Mn2FeGa7N10 in P-4m2, double counting: fixed, bands: r2scan, kelvin: 600 | r2SCAN+DMFT at 600 K with a fixed double counting, paramagnetic | band gap of the paramagnetic state from DMFT: 0.0 eV | max. long-lived local moment mz (DMFT, PM phase): 1.15 μ_B | largest DMFT instantaneous local moment m_inst along the spin quantisation axis: 2.17 μ_B
CuBi in P21/c | optB86b-vdW | atomic volume: 23.3 A^3/atom
Ca2RhSi in P21/m | r2SCAN meta-GGA | magnetization M: 0.00 Bohr magnetons per atom
CaNiSnN2 in P4/nmm | r2SCAN meta-GGA | density ρ: 4.79 g/cm3 | decomposition energy (negative if stable): 218 meV per atom | E_coh: 4.21 eV/atom | total density of states (TDOS) at EF: 0.59 per eV per atom
Ti3Mn3N in Fd-3m, double counting: fixed, bands: pbesol, kelvin: 600 | PBEsol+DMFT at 600 K with a fixed double counting, paramagnetic | band gap of the paramagnetic state from DMFT: 0.0 eV | ratio of the DMFT effective mass to the band mass: 1.44 | DMFT-calculated electronic heat capacity coefficient per f.u.: 11.7 mJ/(mol K²) | max. long-lived local moment mz (DMFT, PM phase): 0.53 μ_B | largest DMFT instantaneous local moment m_inst along the spin quantisation axis: 2.08 μ_B
CsBC2O6 in I-42d | r2SCAN meta-GGA | atomic volume: 15.0 A^3/atom
Ge2Te in R-3m | r2SCAN+rVV10 | magnetization M: 0.00 Bohr magnetons per atom
AgTiO2 in P2/m | r2SCAN+U | atomic volume: 13.0 A^3/atom